Calculated properties

| Formula | Case | Theory | Remark | Result |
|---|---|---|---|---|
| V_O defect in the interface region of SiO2 on Si(110) | 4.7 Å from interface 2 in a-SiO2, coordinated by 2 Si | HSE | one site in one model; this method missed its lab check | isotropic part of the 29Si hyperfine tensor at the atom with the largest spin, charge state +1 -1077.0 MHz |
| a Si dangling bond (backed by two N and one O) near the interface of Si4O5N2 on Si(001) | 4.1 Å into the amorphous Si4O5N2 from interface 1 | HSE | one site in one model; this method missed its lab check | isotropic part of the 29Si hyperfine tensor at the atom with the largest spin, charge state 0 -1045.5 MHz |
| O vacancy in the near-interface region of SiO2 on strained Si0.75Ge0.25(001) (matched to Si) | 4.5 Å from interface 2 in a-SiO2, coordinated by 2 Si | HSE | one site in one model; this method missed its lab check | isotropic part of the 29Si hyperfine tensor at the atom with the largest spin, charge state +1 -1140.9 MHz |
| an O vacancy near the interface of SiO2 on 4H-SiC(11-20) | 2.2 Å into the amorphous SiO2 from interface 2, at a site bonded to 2 Si | HSE | one site in one model; this method missed its lab check | isotropic part of the 29Si hyperfine tensor at the atom with the largest spin, charge state +1 -899.9 MHz |